crystal	space group	system	method	result
Cu₂HgSiSe₄	I4̄	-	PET-OMat-S (machine-learned potential)	minimum optical phonon frequency ω_min at the Γ point (imaginary modes negative) 39.81 1/cm
Sc₂BiAlO₆	R3	-	SevenNet-l3i5 (machine-learned potential)	minimum optical phonon frequency ω_min at the Γ point (imaginary modes negative) 127.0 1/cm
BiSbO₄	Cmmm	under uniaxial strain of +2.4% in the [010] direction, other dimensions fixed	PBE	minimum optical phonon frequency ω_min at the Γ point (imaginary modes negative) 75.35 1/cm; average high-frequency dielectric constant 6.391
ordered Rb₀.₅K₀.₅AlCl₄	Cmmm	-	r²SCAN+rVV10	minimum optical phonon frequency ω_min at the Γ point (imaginary modes negative) -64.78 1/cm
WGe2	I4/mmm	on the lattice of WSi2	PET-MAD-S 1.6 (machine-learned potential)	minimum optical phonon frequency ω_min at the Γ point (imaginary modes negative) 219.0 1/cm
ordered Sc₀.₅Al₀.₅N	P3m1	at 15 GPa	r2SCAN	minimum optical phonon frequency ω_min at the Γ point (imaginary modes negative) 119.1 1/cm; average high-frequency dielectric constant 5.606; long-wavelength index of refraction (isotropic average) 2.368; extraordinary minus ordinary refractive index 0.101
cubic perovskite LaGaO₃	-	at 4 GPa	MACE-MPA-0 (machine-learned potential)	minimum optical phonon frequency ω_min at the Γ point (imaginary modes negative) 67.84 1/cm
CaH₂	Fm3̄m	at 4.5 GPa	PET-OMat-S+D3(BJ) (machine-learned potential)	minimum optical phonon frequency ω_min at the Γ point (imaginary modes negative) 806.3 1/cm